According to ωB97X-D3(BJ), gaseous Pt(CO)3(PMe3)⁻ (doublet, in loosely held pieces, anion of: tricarbonyl(trimethylphosphine)platinum) has a shortest Pt–C distance of 1.907 Å and a distance between the platinum and phosphorus atoms of 4.695 Å.

According to rev-vdW-DF2//r2SCAN+rVV10, the reaction OH* + EtSH → SEt* + H2O (surface group's replacement) on amorphous InGaZnO4 with 6.9 × 10¹⁴ OH groups/cm² (simulation box cross-sectional area: 1.16 nm2) (remark: not checked against measurements; one patch of a glass that a learned potential made) has a reactant Ead (negative for exothermic adsorption) of -0.68 eV, an E_rxn at the preferred site among those considered (non-interacting reactants to non-interacting products) of -0.62 eV and an energy change on going from infinitely separated reactants to surface-bound products, before any desorb of -0.84 eV.

According to r2SCAN-D4//ωB97X-D3(BJ), the pre-reaction complex of the gas-phase ligand exchange ScH2Br + SiH4 → ScH3 + SiH3Br (S = 0) (remark: not checked against measurements) has a ΔH_298 with respect to the isolated reactants of -41.8 kJ mol⁻¹.

At the r2SCAN molecular dynamics level, the recoil ejection of F from the surface of fluorinated α-Al2O3(0001), with 15.3 bridging F per nm², then modified (O replaced by 2 F: 0.7 per nm²) (outermost F atom with 1 F-Al bond to the surface, 8.38 eV recoil along the outward surface normal, 1.37 nm² cell, 0 K, single trajectory) shows an atomic-sphere-projected spin magnetic moment of the fluorine at 6.11 fs into the trajectory of 0.00 μB, an atomic-sphere-projected spin magnetic moment of the fluorine at 13.46 fs into the trajectory of 0.00 μB, an atomic-sphere-projected spin magnetic moment of the fluorine at 21.12 fs into the trajectory of 0.32 μB, an atomic-sphere-projected spin magnetic moment of the fluorine at 32.84 fs into the trajectory of 0.50 μB, an atomic-sphere-projected spin magnetic moment of the fluorine at 47.78 fs into the trajectory of 0.57 μB and an atomic-sphere-projected spin magnetic moment of the fluorine at 65.56 fs into the trajectory of 0.63 μB.